Calculated properties

We ran ωB97M-V//ωB97X-D3(BJ) on the gas-phase dissociation TeMe(NiPr2)⁺ → Te(NiPr2) + CH3⁺ (remark: not checked against measurements; the ion is at best metastable) and found that its dissociation energy at 0 K is 4.86 eV.
We ran ωB97M-V//ωB97X-D3(BJ) on the gas-phase dissociation ScCl2(OtBu)⁺ → ScCl2⁺ + OtBu (remark: not checked against measurements) and found that its dissociation energy at 0 K is 2.72 eV.
When the gas-phase dissociation TiCl3(dmae)⁻ → TiCl3⁻ + dmae (dmae: 2-dimethylaminoethoxo) is calculated with ωB97M-V//ωB97X-D3(BJ) (remark: not checked against measurements), the dissociation energy at 0 K is 4.42 eV.
When the gas-phase dissociation Sb(NCO)3⁺ → Sb(NCO)2 + NCO⁺ is calculated with ωB97M-V//ωB97X-D3(BJ) (remark: not checked against measurements), the dissociation energy at 0 K is 4.97 eV.
We ran ωB97M-V//ωB97X-D3(BJ) on the gas-phase dissociation Co(EtCp)(OH)⁻ → Co(OH) + EtCp⁻ (remark: not checked against measurements; spin-contaminated) and found that its dissociation energy at 0 K is 2.71 eV.
We ran ωB97M-V//ωB97X-D3(BJ) on the gas-phase dissociation MnCp(CO)2(PH3)⁻ (in loosely held pieces) → MnCp(CO)(PH3)⁻ + CO (remark: not checked against measurements; the double hybrid and the other functionals disagree) and found that its dissociation energy at 0 K is 1.23 eV.
When the gas-phase dissociation La(OH)(OEt)2⁺ → La(OH)(OEt)⁺ + OEt is calculated with ωB97M-V//ωB97X-D3(BJ) (remark: not checked against measurements; a structure keeps a stray imaginary mode), the dissociation energy at 0 K is 1.22 eV.
When the gas-phase dissociation Sb(tBu)Cl2⁺ → SbCl2⁺ + tBu is calculated with ωB97M-V//ωB97X-D3(BJ) (remark: not checked against measurements), the dissociation energy at 0 K is 2.13 eV.
When the gas-phase dissociation SbCl3(OMe2)⁻ (in loosely held pieces) → SbCl2(OMe2) + Cl⁻ is calculated with ωB97M-V//ωB97X-D3(BJ) (remark: not checked against measurements), the dissociation energy at 0 K is 1.53 eV.
We ran ωB97M-V//ωB97X-D3(BJ) on the gas-phase Cl-loss channel [SeCl(NiPr2)]⁺ → [Se(NiPr2)]⁺ + Cl (remark: not checked against measurements; the ion is at best metastable) and found that its dissociation energy at 0 K is 2.03 eV.
We ran ωB97M-V//ωB97X-D3(BJ) on the gas-phase dissociation GaCl2(hfac)⁺ → GaCl2 + hfac⁺ (rearranged) (hfac: hexafluoroacetylacetonato) (remark: not checked against measurements) and found that its dissociation energy at 0 K is 4.24 eV.
When the gas-phase dissociation V(NtBu)F3⁺ → VF3⁺ + NtBu is calculated with ωB97M-V//ωB97X-D3(BJ) (remark: not checked against measurements; the double hybrid and the other functionals disagree; spin-contaminated; the ion is at best metastable), the dissociation energy at 0 K is 3.61 eV.
When the gas-phase dissociation MoCl5(OSiMe3)⁻ → MoCl4(OSiMe3)⁻ + Cl is calculated with ωB97M-V//ωB97X-D3(BJ) (remark: not checked against measurements; far from the other functionals), the dissociation energy at 0 K is 2.06 eV.
When the gas-phase dissociation TeMe(NHtBu)⁻ → TeMe⁻ + NHtBu is calculated with ωB97M-V//ωB97X-D3(BJ) (remark: not checked against measurements), the dissociation energy at 0 K is 0.42 eV.
We ran ωB97M-V//ωB97X-D3(BJ) on the gas-phase dissociation Cr(C2H4)(CO)5⁺ → Cr(C2H4)(CO)4 + CO⁺ (remark: not checked against measurements; far from the other functionals; the double hybrid and the other functionals disagree) and found that its dissociation energy at 0 K is 8.34 eV.
When the gas-phase dissociation CoCp(vtms)⁻ → Co(vtms) + Cp⁻ (vtms: vinyltrimethylsilane) is calculated with ωB97M-V//ωB97X-D3(BJ) (remark: not checked against measurements; a ground state's spin is unsure; spin-contaminated), the dissociation energy at 0 K is 3.10 eV.